DFT results

When P_N^× (site 2 of 2) in Al6N2P3As (No. 8) (36-atom supercell, referenced to the pure elements) is calculated with optPBE-vdW (remark: doubtful: it includes the strain energy of another functional's geometry), the formation energy E_f is 1.56 eV.